DFT results

* ordered Si0.5Sn0.25Ge0.25 in P-4m2: PET-OMAD-S (machine-learned potential) Debye temperature Θ_D from the average sound velocity 334.6 K